DFT results

PBEsol predicts that scheelite strontium tungsten oxide (I4₁/a) ([001], [100] shear strain component = +1.5%) (remark: doubtful) has a directionally averaged hole effective mass (harmonic mean) of 2.404 m₀.
HSE06 gives cubic Tl₂WBr₆ (thallium tungsten bromide) (Fm3̄m) (-2% isotropic strain within the (111) plane) (remark: doubtful: the cell isn't fully relaxed) a calculated band gap of 0.00 eV.
BEEF-vdW predicts that orthorhombic CO₂ (carbon dioxide) (Cmce) has a ΔH_f of -1.42 eV/atom.
LDA gives tetragonal NaCaIrH₆ (sodium calcium iridium hydride) (P4/nmm) an electron effective mass m* of 0.51 m₀.